At the r2SCAN meta-GGA level, the rubidium potassium thorium fluoride Rb₂KThF₈ in I4̄m2 shows a net magnetization of 0.049 T. At the r2SCAN meta-GGA level, intermetallic FePd₂Pt₆ in P4₂/mnm shows a net magnetization of 0.51 T and a spin polarization at the Fermi level of -9 %. According to r2SCAN meta-GGA, intermetallic NbFe₄Au in F4̄3m has a net magnetization of 1.24 T and a spin polarization at the Fermi level of -52 %. At the r2SCAN meta-GGA level, NaPdO₅As in C2/c shows a net magnetization of 0.002 T and a spin polarization at the Fermi level of -61 %. At the r2SCAN meta-GGA level, Pd12Ag3Ge in P4/mmm shows a net magnetization of 0.033 T and a spin polarization at the Fermi level of -7 %. According to r2SCAN meta-GGA, SrRh2F11 in I4/mcm has a net magnetization of 0.16 T. At the r²SCAN+U+rVV10 level, the calcium manganese chloride Ca₂MnCl₆ in Pnnm shows a net magnetization of 0.25 T. According to r²SCAN+U, the sodium aluminum vanadium oxide Na₄AlV₃O₈ in C2/m has a net magnetization of 0.14 T.